Within r2SCAN+rVV10, MgZn2As2 in P-3m1 is found to have a crystallographic density Dx of 5.39 g cm⁻³, an E_compound − E_competing phases of -29 meV atom⁻¹ and a cohesive energy (E_coh) of 2.69 eV/atom.
CsTa2WTeSe3S2 in Cm was studied in r2SCAN, where its formation energy equals -1.01 eV/atom.